## bare W(100), one impact of a neutral 25 eV He atom, incident along the normal, on a line that passes 1.87 Å from W at the top and 1.94 Å from W at the top, slab at 0 K, depths below the host's highest atom, negative above it
r2SCAN molecular dynamics results
remark: one trajectory, not a mean
instantaneous depth of the bombarding particle 0.4 fs into the trajectory: -2.97 Å
instantaneous depth of the bombarding particle 2.3 fs into the trajectory: -2.32 Å
instantaneous depth of the bombarding particle 4.1 fs into the trajectory: -1.67 Å
instantaneous depth of the bombarding particle 6.1 fs into the trajectory: -1.02 Å
instantaneous depth of the bombarding particle 8 fs into the trajectory: -0.38 Å
instantaneous depth of the bombarding particle 10.2 fs into the trajectory: 0.27 Å

## fluorinated monoclinic HfO2(-111), with 18.3 F per nm², one impact of a neutral 25 eV Ar atom, incident along the normal, on a line that passes 1.14 Å from F 1.0 Å above the top and 1.30 Å from Hf 0.5 Å below the top, slab at 0 K, depths below the host's highest atom, negative above it
r2SCAN molecular dynamics results
remark: one trajectory, not a mean
instantaneous depth of the bombarding particle 1.2 fs into the trajectory: -4.00 Å
instantaneous depth of the bombarding particle 7.1 fs into the trajectory: -3.35 Å
instantaneous depth of the bombarding particle 13.1 fs into the trajectory: -2.70 Å
instantaneous depth of the bombarding particle 19.4 fs into the trajectory: -2.06 Å
instantaneous depth of the bombarding particle 20.7 fs into the trajectory: -1.93 Å
instantaneous depth of the bombarding particle 26.8 fs into the trajectory: -1.44 Å

## bare Pt(111), one impact of a neutral 4 eV Xe atom, incident at 45° from the normal, on a line that passes 1.40 Å from Pt at the top and 1.12 Å from Pt at the top, slab at 0 K, depths below the host's highest atom, negative above it
r2SCAN molecular dynamics results
remark: one trajectory, not a mean
instantaneous depth of the bombarding particle 160.8 fs into the trajectory: -1.95 Å
instantaneous depth of the bombarding particle 172.8 fs into the trajectory: -1.94 Å
instantaneous depth of the bombarding particle 244.8 fs into the trajectory: -2.48 Å
instantaneous depth of the bombarding particle 316.8 fs into the trajectory: -3.27 Å
instantaneous depth of the bombarding particle 352.8 fs into the trajectory: -3.67 Å
instantaneous depth of the bombarding particle 424.8 fs into the trajectory: -4.45 Å

## (0001) face of graphite, one impact of a neutral 5 eV Ar atom, incidence angle 60° from the surface normal, impact parameters 1.79 and 1.37 Å to two top-layer C atoms, slab at 0 K, depth measured from the topmost host atom, positive inward
r2SCAN molecular dynamics results
remark: one trajectory, not a mean
instantaneous depth of the bombarding particle 1.3 fs into the trajectory: -3.42 Å
instantaneous depth of the bombarding particle 15.6 fs into the trajectory: -3.07 Å
instantaneous depth of the bombarding particle 28.6 fs into the trajectory: -2.76 Å
instantaneous depth of the bombarding particle 41.6 fs into the trajectory: -2.49 Å
instantaneous depth of the bombarding particle 57.2 fs into the trajectory: -2.29 Å
instantaneous depth of the bombarding particle 59.8 fs into the trajectory: -2.27 Å

## initially clean Si(100)-p(2×2) buckled-dimer surface with F at a coverage of 13.5 × 10¹⁴ cm⁻², one impact of a neutral 25 eV Ar atom, incident along the normal, aimed at a point 0.1 Å from the middle of the widest gap between the top atoms, on a line that passes 1.44 Å from F 0.5 Å below the top and 0.89 Å from Si 3.5 Å below the top, slab at 0 K, depths below the host's highest atom, negative above it
r2SCAN molecular dynamics results
remark: one trajectory, not a mean
instantaneous depth of the bombarding particle 1.2 fs into the trajectory: -3.00 Å
instantaneous depth of the bombarding particle 7.1 fs into the trajectory: -2.35 Å
instantaneous depth of the bombarding particle 13 fs into the trajectory: -1.70 Å
instantaneous depth of the bombarding particle 19 fs into the trajectory: -1.05 Å
instantaneous depth of the bombarding particle 25.2 fs into the trajectory: -0.40 Å
instantaneous depth of the bombarding particle 31.9 fs into the trajectory: 0.23 Å